Computed values

| formula | case | method | remark | result |
|---|---|---|---|---|
| Cl on O's site in amorphous In-Ga-Zn oxide (In:Ga:Zn = 1:2:1) | charge -1, as a chloride ion, with two electrons trapped near it, with Cl bonded to Ga at 2.25 Å, Zn at 2.29 Å | DFT (r2SCAN) | a learned potential made the glass; in a larger cell the conduction band may take its electrons | highest harmonic wavenumber of the defect's atoms, with the host held 296 cm-1; Bader charge of that Cl -0.64 e |
| N on O's site in amorphous In-Ga-Zn oxide (In:Ga:Zn = 3:2:1) | charge -1, as a nitride ion, with N bonded to Ga at 1.85 Å, Ga at 1.87 Å, In at 2.11 Å | DFT (r2SCAN) | a learned potential made the glass | highest harmonic wavenumber of the defect's atoms, with the host held 726 cm-1; Bader charge of that N -1.60 e |
| Cl_O in amorphous In-Ga oxide (In:Ga = 1:1) | charge -1, as a chloride ion, with two electrons trapped near it, with Cl bonded to In at 2.41 Å, In at 2.56 Å, In at 2.85 Å | DFT (r2SCAN) | a learned potential made the glass; the ion has left its site, so it's more like an interstitial near a neutral vacancy | highest harmonic wavenumber of the defect's atoms, with the host held 314 cm-1; Bader charge of that Cl -0.64 e |
| Cl on O's site in amorphous InGaZnO4 of low density (4.75 g/cm³) | charge -1, as a chloride ion, with two electrons trapped near it, with Cl bonded to Zn at 2.21 Å | DFT (r2SCAN) | a learned potential made the glass; the ion has left its site, so it's more like an interstitial near a neutral vacancy | highest harmonic wavenumber of the defect's atoms, with the host held 281 cm-1; Bader charge of that Cl -0.67 e |
| Cl on O's site in amorphous In-Ga oxide (In:Ga = 3:1) | charge -1, as a chloride ion, with two electrons trapped near it, with Cl bonded to In at 2.51 Å, In at 2.53 Å, In at 2.53 Å, In at 2.60 Å | DFT (r2SCAN) | a learned potential made the glass; in a larger cell the conduction band may take its electrons | highest harmonic wavenumber of the defect's atoms, with the host held 319 cm-1; Bader charge of that Cl -0.64 e |
| F_O in amorphous Ga-Zn oxide (Ga:Zn = 1:5) | charge -1, as a fluoride ion, with two electrons trapped near it, with F bonded to Zn at 2.03 Å, Zn at 2.06 Å, Zn at 2.15 Å | DFT (r2SCAN) | a learned potential made the glass; the ion has left its site, so it's more like an interstitial near a neutral vacancy | highest harmonic wavenumber of the defect's atoms, with the host held 358 cm-1; Bader charge of that F -0.79 e |
| F on O's site in amorphous In-Zn oxide (In:Zn = 2:1) | charge +1, as a fluoride ion, with F bonded to In at 2.19 Å, In at 2.30 Å, In at 2.33 Å | DFT (r2SCAN) | a learned potential made the glass | highest harmonic wavenumber of the defect's atoms, with the host held 361 cm-1; Bader charge of that F -0.80 e |
| F_O in amorphous In-Ga oxide (In:Ga = 2:1) | charge state +1, F⁻ ion bound to In (2.13 Å), In (2.22 Å) and In (2.33 Å) | DFT (r2SCAN) | a learned potential made the glass | highest harmonic wavenumber of the defect's atoms, with the host held 420 cm-1; Bader charge of that F -0.80 e |
| Cl on O's site in amorphous In-Ga-Zn oxide (In:Ga:Zn = 2:1:1) | charge -1, as a chloride ion, with two electrons trapped near it, with Cl bonded to In at 2.61 Å, In at 2.70 Å, In at 2.76 Å, In at 2.92 Å, In at 2.96 Å | DFT (r2SCAN) | a learned potential made the glass; the ion has left its site, so it's more like an interstitial near a neutral vacancy; in a larger cell the conduction band may take its electrons | highest harmonic wavenumber of the defect's atoms, with the host held 296 cm-1; Bader charge of that Cl -0.70 e |
| one F atom replacing one O atom in amorphous In-Ga-Zn oxide (In:Ga:Zn atomic ratio 5:1:3) | charge state +1, F⁻ ion bound to Ga (2.00 Å), In (2.39 Å) and In (2.47 Å) | DFT (r2SCAN) | a learned potential made the glass | highest harmonic wavenumber of the defect's atoms, with the host held 326 cm-1; Bader charge of that F -0.81 e |
| N on O's site in amorphous In-Ga oxide (In:Ga = 1:5) | charge -1, as a nitride ion, with N bonded to Ga at 1.89 Å, Ga at 1.91 Å, Ga at 2.17 Å, In at 2.18 Å | DFT (r2SCAN) | a learned potential made the glass | highest harmonic wavenumber of the defect's atoms, with the host held 678 cm-1; Bader charge of that N -1.59 e |
| O interstitial in amorphous In2O3 | charge -2, as an oxide ion, with O bonded to In at 2.16 Å, In at 2.18 Å, In at 2.20 Å, In at 2.27 Å | DFT (r2SCAN) | a learned potential made the glass | highest harmonic wavenumber of the defect's atoms, with the host held 524 cm-1; Bader charge of that O -1.31 e |
| one Cl atom replacing one O atom in amorphous In-Ga-Zn oxide (In:Ga:Zn atomic ratio 2:3:1) | charge -1, as a chloride ion, with two electrons trapped near it, with Cl bonded to Zn at 2.33 Å, In at 2.54 Å, In at 2.70 Å, In at 2.91 Å | DFT (r2SCAN) | a learned potential made the glass; the ion has left its site, so it's more like an interstitial near a neutral vacancy | highest harmonic wavenumber of the defect's atoms, with the host held 263 cm-1; Bader charge of that Cl -0.66 e |
| one Cl atom replacing one O atom in amorphous In-Ga-Zn oxide (In:Ga:Zn atomic ratio 10:1:1) | charge -1, as a chloride ion, with two electrons trapped near it, with Cl bonded to In at 2.61 Å, In at 2.75 Å | DFT (r2SCAN) | a learned potential made the glass; the ion has left its site, so it's more like an interstitial near a neutral vacancy; in a larger cell the conduction band may take its electrons | highest harmonic wavenumber of the defect's atoms, with the host held 230 cm-1; Bader charge of that Cl -0.71 e |
| F_O in amorphous Ga-Zn oxide (Ga:Zn = 2:1) | q = +1, fluoride, d(F–Ga) = 1.98 Å, 1.98 Å | DFT (r2SCAN) | a learned potential made the glass | highest harmonic wavenumber of the defect's atoms, with the host held 366 cm-1; Bader charge of that F -0.79 e |
| N_O in amorphous Ga-Zn oxide (Ga:Zn = 1:2) | charge -1, as a nitride ion, with N bonded to Zn at 1.89 Å, Zn at 1.91 Å, Zn at 1.93 Å, Zn at 1.96 Å | DFT (r2SCAN) | a learned potential made the glass | highest harmonic wavenumber of the defect's atoms, with the host held 712 cm-1; Bader charge of that N -1.51 e |
| one Cl atom replacing one O atom in amorphous In-Ga-Zn oxide (In:Ga:Zn atomic ratio 1:3:6) | charge +1, as a chloride ion, with Cl bonded to Ga at 2.26 Å, Ga at 2.32 Å, Zn at 2.48 Å | DFT (r2SCAN) | a learned potential made the glass | highest harmonic wavenumber of the defect's atoms, with the host held 326 cm-1; Bader charge of that Cl -0.63 e |
| F interstitial in amorphous Ga2O3 | q = -1, fluoride, d(F–Ga) = 2.01 Å, 2.02 Å | DFT (r2SCAN) | a learned potential made the glass | highest harmonic wavenumber of the defect's atoms, with the host held 362 cm-1; Bader charge of that F -0.80 e |
| F on O's site in amorphous In-Zn oxide (In:Zn = 1:1) | charge +1, as a fluoride ion, with F bonded to Zn at 1.94 Å, Zn at 2.11 Å, Zn at 2.11 Å | DFT (r2SCAN) | a learned potential made the glass | highest harmonic wavenumber of the defect's atoms, with the host held 422 cm-1; Bader charge of that F -0.80 e |
| one N atom replacing one O atom in amorphous In-Ga-Zn oxide (In:Ga:Zn atomic ratio 4:2:3) | -1 charge state, nitride N coordinated by one Zn (1.97 Å) and three In (2.10, 2.14, 2.16 Å) | DFT (r2SCAN) | a learned potential made the glass | highest harmonic wavenumber of the defect's atoms, with the host held 660 cm-1; Bader charge of that N -1.52 e |
| N_O in amorphous Ga-Zn oxide (Ga:Zn = 5:1) | charge -1, as a nitride ion, with N bonded to Ga at 1.82 Å, Ga at 1.84 Å, Ga at 1.86 Å | DFT (r2SCAN) | a learned potential made the glass | highest harmonic wavenumber of the defect's atoms, with the host held 800 cm-1; Bader charge of that N -1.64 e |
| one F atom replacing one O atom in amorphous In-Ga-Zn oxide (In:Ga:Zn atomic ratio 2:1:2) | charge -1, as a fluoride ion, with two electrons trapped near it, with F bonded to Ga at 1.94 Å, Zn at 2.17 Å, Ga at 2.20 Å | DFT (r2SCAN) | a learned potential made the glass; in a larger cell the conduction band may take its electrons | highest harmonic wavenumber of the defect's atoms, with the host held 377 cm-1; Bader charge of that F -0.82 e |
| one F atom replacing one O atom in amorphous In-Ga-Zn oxide (In:Ga:Zn atomic ratio 2:2:1) | charge +1, as a fluoride ion, with F bonded to Ga at 1.94 Å, Zn at 2.27 Å, In at 2.44 Å | DFT (r2SCAN) | a learned potential made the glass | highest harmonic wavenumber of the defect's atoms, with the host held 394 cm-1; Bader charge of that F -0.81 e |
| Cl_O in amorphous In-Zn oxide (In:Zn = 1:2) | charge +1, as a chloride ion, with Cl bonded to Zn at 2.28 Å, Zn at 2.37 Å, In at 2.93 Å | DFT (r2SCAN) | a learned potential made the glass | highest harmonic wavenumber of the defect's atoms, with the host held 266 cm-1; Bader charge of that Cl -0.68 e |
| N_O in amorphous In-Zn oxide (In:Zn = 1:5) | charge -1, as a nitride ion, with N bonded to Zn at 1.91 Å, Zn at 1.97 Å, Zn at 2.03 Å, Zn at 2.15 Å, In at 2.36 Å | DFT (r2SCAN) | a learned potential made the glass; in a larger cell the conduction band may take its electrons | highest harmonic wavenumber of the defect's atoms, with the host held 595 cm-1; Bader charge of that N -1.50 e |
| interstitial F in amorphous In-Zn-O with an In/Zn atomic ratio of 5/1 | q = -1, fluoride, d(F–In) = 2.16 Å, 2.20 Å | DFT (r2SCAN) | a learned potential made the glass | highest harmonic wavenumber of the defect's atoms, with the host held 346 cm-1; Bader charge of that F -0.80 e |
| one F atom replacing one O atom in amorphous In-Ga-Zn oxide (In:Ga:Zn atomic ratio 1:3:2) | charge state +1, F⁻ ion bound to Ga (1.95 Å), Ga (2.12 Å) and Ga (2.18 Å) | DFT (r2SCAN) | a learned potential made the glass | highest harmonic wavenumber of the defect's atoms, with the host held 412 cm-1; Bader charge of that F -0.79 e |
| fluorine interstitial defect in amorphous In-Ga-Zn oxide of metal composition In:Ga:Zn = 1:1:4 | charge -1, as a fluoride ion, with F bonded to Zn at 2.07 Å, In at 2.16 Å, Zn at 2.48 Å | DFT (r2SCAN) | a learned potential made the glass | highest harmonic wavenumber of the defect's atoms, with the host held 355 cm-1; Bader charge of that F -0.80 e |
| interstitial O in amorphous In-Ga-O with an In/Ga atomic ratio of 1/2 | charge -2, as an oxide ion, with O bonded to Ga at 1.94 Å, Ga at 1.95 Å, In at 2.08 Å | DFT (r2SCAN) | a learned potential made the glass | highest harmonic wavenumber of the defect's atoms, with the host held 568 cm-1; Bader charge of that O -1.28 e |
| interstitial F in amorphous Ga-Zn-O with an Ga/Zn atomic ratio of 1/1 | charge state -1, F⁻ ion bound to Zn (1.95 Å), Zn (1.97 Å) and Zn (2.43 Å) | DFT (r2SCAN) | a learned potential made the glass | highest harmonic wavenumber of the defect's atoms, with the host held 466 cm-1; Bader charge of that F -0.79 e |
| N on O's site in amorphous In-Ga-Zn oxide (In:Ga:Zn = 3:1:2) | charge -1, as a nitride ion, with N bonded to In at 2.03 Å, In at 2.04 Å, In at 2.05 Å | DFT (r2SCAN) | a learned potential made the glass; in a larger cell the conduction band may take its electrons | highest harmonic wavenumber of the defect's atoms, with the host held 744 cm-1; Bader charge of that N -1.48 e |
| fluorine interstitial defect in amorphous In-Ga-Zn oxide of metal composition In:Ga:Zn = 4:1:1 | charge -1, as a fluoride ion, with F bonded to In at 2.16 Å, In at 2.27 Å, Zn at 2.41 Å | DFT (r2SCAN) | a learned potential made the glass | highest harmonic wavenumber of the defect's atoms, with the host held 382 cm-1; Bader charge of that F -0.81 e |